With r2SCAN+U, we obtain for Li2Ni31O32 (No. 164) a formation energy per atom of -1.27 eV atom⁻¹. With r²SCAN, we obtain for Ce2Rh2O7 (Fd-3m) a formation energy per atom of -2.36 eV atom⁻¹. Calculations on YPa3V4WSi3O28 (No. 1) with r2SCAN+U yield a formation energy per atom of -2.98 eV atom⁻¹. Calculations on La3GeC (No. 62) with r²SCAN yield a formation energy per atom of -0.54 eV atom⁻¹. Calculations on K2ZnP2O7 (No. 136) with r²SCAN yield a formation energy per atom of -2.39 eV atom⁻¹. Calculations on YSiTe3 (R-3) with r2SCAN+rVV10 yield a formation energy per atom of -0.91 eV atom⁻¹. Calculations on CsSc3O5 (No. 62) with r²SCAN yield a formation energy per atom of -3.45 eV atom⁻¹. With r2SCAN+rVV10, we obtain for SrBe4SnO7 (No. 186) a formation energy per atom of -2.88 eV atom⁻¹. With r2SCAN+rVV10, we obtain for CoTa2F12·2H2O (No. 2) a formation energy per atom of -2.66 eV atom⁻¹. With r²SCAN, we obtain for SrHf20S12 (P2/m) a formation energy per atom of -1.26 eV atom⁻¹. With r2SCAN+U, we obtain for Rb2Fe2SnSi5O16 (P1) a formation energy per atom of -2.58 eV atom⁻¹. With r²SCAN, we obtain for Cr2Be3Si (No. 212) (spin polarisation off) a formation energy per atom of -0.16 eV atom⁻¹. With r2SCAN+rVV10, we obtain for SiTeS (No. 14) a formation energy per atom of -0.40 eV atom⁻¹. Calculations on CuAl3PN5 (No. 4) with r²SCAN yield a formation energy per atom of -1.12 eV atom⁻¹. Calculations on YBiO4 (No. 13) with r²SCAN yield a formation energy per atom of -2.21 eV atom⁻¹. With r2SCAN+rVV10, we obtain for Rb3Zr2I7 (No. 51) a formation energy per atom of -1.32 eV atom⁻¹.